Calculated properties

Mo₄Ti₃ (#139), biaxially strained by -0.8% in the (001) plane by DFT-PBEsol -> mean atomic volume 15.4 Å3/atom